First-principles data

With LAK + Landauer transport, we obtain for S at the (11-21)[1-100] symmetric tilt grain boundary in hcp Ru (substituting for Ru, 1.19 solute atoms per nm²) (remark: the same calculation in r2SCAN missed its lab check on pure metals' clean boundaries; may not be converged) an increase in resistance-area product over the clean boundary of 0.128 fΩ m², a specific resistance of 0.526 fΩ m², a mean electron reflection probability of 45.2 % and a ballistic Landauer conductance per unit area of 0.8598 ×10¹⁵ S/m².

With LAK + Landauer transport, we obtain for the bcc Mo Σ5 (210)[001] symmetrical tilt grain boundary containing N (interstitial, 1.13 solute atoms/nm²) (remark: the same calculation in r2SCAN missed its lab check on pure metals' clean boundaries; may not be converged) an increase in resistance-area product over the clean boundary of 0.071 fΩ m², a specific resistance of 1.06 fΩ m², a mean electron reflection probability of 55.3 % and a ballistic Landauer conductance per unit area of 0.5210 ×10¹⁵ S/m².

With LAK + Landauer transport, we obtain for O at the Σ9 (221)[1-10] symmetric tilt grain boundary in fcc Rh (interstitial, 4.62 solute atoms per nm²) (remark: the same calculation in r2SCAN missed its lab check on pure metals' clean boundaries; the solute changed the boundary's structure; may not be converged) an increase in resistance-area product over the clean boundary of 0.159 fΩ m², a specific resistance of 0.556 fΩ m², a mean electron reflection probability of 55.8 % and a ballistic Landauer conductance per unit area of 1.005 ×10¹⁵ S/m².

Calculations on Al at the Σ9 (111)/(-1-15)[1-10] asymmetric tilt grain boundary in fcc Cu (sitting substitutionally on Cu positions, solute excess counted as 1.0 solute atoms per nm²) with PBEsol + Landauer transport (remark: the same calculation in r2SCAN missed its lab check on pure metals' clean boundaries; a lower structure may exist; may not be converged) yield an increase in resistance-area product over the clean boundary of 0.001 fΩ m², a specific resistance of 0.145 fΩ m², an average probability that an electron coming from the (111) grain is reflected of 13.3 %, an average probability that an electron coming from the (-1-15) grain is reflected of 14.7 % and a ballistic Landauer conductance per unit area of 0.9663 ×10¹⁵ S/m².